- Ta2WB2 (space group P4/mbm): HISS+SOC D(E) averaged from about 0.2 eV below to about 0.2 eV above EF 0.107 states/eV per atom
- Fe2LaSi2 (space group I4/mmm): optB86b-vdW D(E) averaged from about 0.2 eV below to about 0.2 eV above EF 0.687 states/eV per atom